DFT results

Q: What does r2SCAN+rVV10 give for Cl/4H-SiC(11-20) at 18.6 Cl per nm², starting from the bare surface (1.07 nm² surface cell) (remark: a rebuilt layer, which a real surface needn't reach; from a provisional projection)?
A: The Cl-Si ICOHP (avg.), added Cl attached to 1 Si is -7.55 eV and the average Cl–Si ICOBI of added Cl atoms coordinated to 1 Si is 0.89.